Simulation summary

B2 cobalt monoaluminide (space group Pm3̄m, No. 221), Ru_Co defect, dopant: Ru, 12.5% | DFT-PBE (remark: doubtful: the average over energy may be far from the value at the Fermi level itself, and can even change the other way) | density of states within about 0.4 eV of the Fermi energy 0.413 states/eV per atom
SnPN3 (space group Amm2) | r2SCAN0 | calculated largest eigenvalue gap in the neighborhood of the Fermi level 3.692 eV | calculated E_gap (HOMO-LUMO) 3.692 eV
rhombohedral Hf₈C₅ (space group R3̄m, No. 166) | DFT (LDA) | density of states within about 0.4 eV of the Fermi energy 0.408 states/eV per atom
rhombohedral ordered Mg₀.₅Zn₀.₅Sn₀.₅Si₀.₅O₃ (space group R3, No. 146) | rigid-ion Morse (force field) | θ_D from the mean sound velocity 544.2 K
beta-LiPb (space group Pm-3m), (110) surface, 9.9 Å film | PBE+D3 (remark: doubtful: it includes the strain energy of another functional's geometry) | surface energy σ 0.66 J/m2
ZnCdIn4O8 (space group F-43m) | MACE-MPA-0 (machine-learned potential) | volume 13.9 Å^3/atom
AuAlGa (space group F-43m), (110) surface, 10.6 Å film | PBEsol+D3(BJ) | work function Φ 4.59 eV
theta-Al2O3 (space group C2/m), neutral Al vacancy (6-fold site), 30-atom cell, O-rich | DFT (LDA) (remark: doubtful: it includes the strain energy of another functional's geometry) | ΔE_f 4.76 eV
monoclinic ordered Sn₀.₂₅Ge₀.₃₇₅Si₀.₃₇₅ (space group Cm, No. 8), As_Si defect (next to 2 Ge, 1 Si and 1 Sn), dopant: As, 8.33% | DFT-PBE | length of lattice vector a 13.82 Å | b 4.107 Å | unit cell dimension c 7.288 Å | mean distance between the dopant and its 4 nearest neighbours 2.636 Å | relative change in volume per atom 0.792 %
orthorhombic V₂TaC₃ (space group Immm, No. 71) | DFT-PBE | average distance from V to its 6 nearest neighbors 2.129 Å
baddeleyite-type TaNO, (001) surface plane, film thickness 10.2 Å | DFT-PBEsol | EA 5.19 eV
Al2NP (space group R-3m) | DFT (LDA) | calculated band gap 0.00 eV
rhombohedral TiVCN (space group R3m, No. 160), Hf_Ti defect, substitution level 1/7 | AM05 | density of states within about 0.4 eV of the Fermi energy 0.423 states/eV per atom
Cs2PbGeBr6 (space group I4/m) | PET-OMAD-S (machine-learned potential) | heat of formation -1.32 eV atom⁻¹
trigonal Zr₃Nb₂HfC₃N₃ (space group P31m, No. 157), (101̄0) surface plane, film thickness 14.3 Å | DFT (r2SCAN) | work function Φ 3.56 eV
rhombohedral Co₃FeZr₂ (space group R3̄m, No. 166) | LAK | density of states within about 0.4 eV of the Fermi energy 0.773 states/eV per atom | spin polarisation near the Fermi level 3.49 % | largest local magnetic moment (spin contribution) 2.727 μB
Ni3Ti-type Pd₃Hf, (0001) surface plane, film thickness 7.0 Å | DFT-PBE | density of states within about 0.2 eV of the Fermi energy 0.372 states/eV per atom
monoclinic SnZrSe₄ (space group C2/m, No. 12), Sn_Zr⁰ defect, 36-atom supercell, referenced to the pure elements | PET-MAD-S 1.6 (machine-learned potential) (remark: doubtful: it includes the strain energy of another functional's geometry) | ΔE_f 3.50 eV
3C-carborundum (space group F4̄3m, No. 216), (110) surface plane, H-terminated 6.2 Å slab | HSE06@PBE | calculated band gap 3.43 eV [experiment: bulk SiC (3C, F-43m): band gap 2.2 eV (bulk)]
Ca2AgGe (space group Amm2), (010) surface, 7.7 Å film | PET-OMAD-S (machine-learned potential) | surface energy σ 0.70 J/m2
rhombohedral ordered Al₀.₇₅Ga₀.₂₅Sb₀.₂₅As₀.₇₅ (space group R3m, No. 160) | MACE-MPA-0+D3(BJ) (machine-learned potential) | Hill-averaged shear modulus G_H 31.24 GPa | E_VRH 82.33 GPa | ω_max(Γ) of the simulation cell 336.8 1/cm | ΔH_mix relative to Al₄SbAs₃ (P4̄3m) and Ga₄SbAs₃ (P4̄3m) -2.693 meV/atom | VRH Poisson's ratio 0.318 | theoretical Vickers hardness (H_v, empirical model) 4.717 GPa
monoclinic GeBiTe₂ (space group P2/m, No. 10), (110) surface plane, film thickness 6.2 Å | DFT-PBEsol | surface energy σ 0.22 J/m2
LiGaMo2O8 (space group P-1), neutral O vacancy (site 4 of 8), 24-atom cell | DFT-PBEsol | average outward movement of the atoms coordinating the defect site -0.152 Å | maximum change in position of a host atom 0.658 Å
KLaF4 (space group Pmn21) | DFT-PBE | calculated largest eigenvalue gap in the neighborhood of the Fermi level 6.285 eV | calculated E_gap (HOMO-LUMO) 6.285 eV